TaCs3O4 (space group Pnma) | r2SCAN | shear modulus μ: 8 GPa | E: 21 GPa
SnNa2Cs3P3 (space group Cmce) | r²SCAN+rVV10 | shear modulus μ: 13 GPa | E: 33 GPa